[r²SCAN] Lu₈O₁₁ (Cc, monoclinic), V(Lu)⁰: vacancy-induced change in total magnetic moment = 1 Bohr magnetons
[r²SCAN] YO (Fm-3m): ΔH_f = -2.99 eV per atom
[r²SCAN] La3Pd2 (C2/m): max. atomic moment = 0.12 Bohr magnetons, saturation magnetization = 0.04 T, absolute spin polarisation at the Fermi level = 1 %, energy gain of the FM state over the most stable alternative spin configuration = 16 meV per magnetic atom
[HSE06] Cs₂Li₂SeS (P-6m2, hexagonal): calculated bandgap = 2.94 eV
[PBE0] HfO2 (P42/nmc): net magnetic moment μ = 0.00 μ_B/atom
[r²SCAN] Al3O3(BO3) (Pm), interstitial H: binding energy of a single interstitial H atom = -2.21 eV, relaxation volume of one H interstitial = 0.2 Å3, total magnetic moment of the cell with one extra H atom relative to the pristine cell = 1 Bohr magnetons
[r²SCAN] Ir₃In₆Te(100) (Fmm2, orthorhombic): surface energy σ = 1.00 J m⁻²
[r²SCAN] Y5ZrN6 (P63/mmc): ΔH_f = -1.92 eV per atom